SnZn2Cd (space group No. 216); MACE-MPA-0 (machine-learned potential); formation energy: 0.17 eV per atom
Ni2CaAs2 (space group No. 139); SevenNet-0 (machine-learned potential); volume: 16.7 Å³ per atom
GaAlSe3 (space group Cm); DFT-r2SCAN (remark: doubtful: it includes the strain energy of another functional's geometry); formation energy: -0.74 eV per atom
chalcopyrite MgSiN2 (space group I-42d), -0.75% uniaxial strain along [110]; DFT-PBE; lattice constant a: 4.604 Å; lattice constant c: 8.130 Å; density: 3.100 g/cm³; mean distance to the nearest neighbour: 1.846 Å; shortest distance from N to its first shell of neighbours: 1.761 Å; longest distance from N to its first shell of neighbours: 1.763 Å; vs experimental value: unstrained MgSiN2 (Pna21): density = 3.12 g/cm³ (X-ray density, X-ray powder diffraction)
A15 Mo3Ga (space group Pm-3n); PBEsol+SOC; density of states within about 0.2 eV of the Fermi level: 0.459 states/eV per atom
ordered Sn0.25Si0.75O2 (space group No. 65), +2% biaxial strain in the (001) plane, other dimensions held; DFT (LDA); calculated smallest direct gap: 2.488 eV
CoFeO2 (space group No. 123), -1.5% biaxial strain in the (001) plane; DFT-PBEsol (remark: not the ground state); density of states within about 0.2 eV of the Fermi level: 0.941 states/eV per atom; mean Fermi velocity: 1.568 10⁵ m/s; spin polarisation near the Fermi level: -69.41 %; largest spin moment on one atom: 3.675 μB; energy relative to the unstrained cell: 3.718 meV/atom; mean in-plane stress, positive in tension: -4.160 GPa
Sn2CuPdNi4 (space group No. 166); DFT-PBEsol; volume: 13.2 Å³ per atom
Ba3SnO4, sheet, on the lattice of Sr3SnO4; DFT-HSE06; calculated band gap: 0.58 eV
V3Ti3C2N4 (space group No. 12), -2.4% biaxial strain in the (001) plane; DFT-PBE; density of states within about 0.4 eV of the Fermi level: 0.506 states/eV per atom; energy relative to the unstrained cell: 21.11 meV/atom; mean in-plane stress, positive in tension: -15.59 GPa
tetragonal perovskite HfSrO3; LAK (remark: doubtful: it includes the strain energy of another functional's geometry); energy relative to the Pm-3m structure: -24.50 meV/atom
Y2OSe2 (space group No. 62); DFT-HSE06; calculated smallest direct gap: 2.596 eV
ordered In0.5Al0.5N (space group No. 160), +1.6% uniaxial strain along [0001], other dimensions held; revTPSS; energy relative to the unstrained cell: 3.057 meV/atom; uniaxial stress, positive in tension: 5.338 GPa
VS2 (space group No. 194); PBE+D3(BJ); density of states within about 0.2 eV of the Fermi level: 0.640 states/eV per atom; spin polarisation near the Fermi level: -36.97 %; largest spin moment on one atom: 0.623 μB; Drude plasma energy (mean over directions): 2.443 eV; Drude plasma energy (in the basal plane): 2.493 eV; Drude plasma energy (along c): 2.339 eV
ordered AlTe0.5Se0.5 (space group No. 160), +2.25% shear strain between [11-20] and [0001]; DFT-HSE06; calculated band gap: 1.59 eV
TiTaS3Te (space group No. 156), at 0.5 GPa; r2SCAN+D3(BJ); density of states within about 0.2 eV of the Fermi level: 0.487 states/eV per atom